{"compound": "monoclinic TaNbAs₂O₁₀", "space_group": "Pm, #6", "method": "DFT-r2SCAN", "mean distance from the As site to its 5 nearest neighbours [Å]": 1.836}
{"compound": "monoclinic Ta₂NbPAs₂", "space_group": "Pm, #6", "method": "DFT-PBEsol", "mean distance from the As site to its 5 nearest neighbours [Å]": 2.674}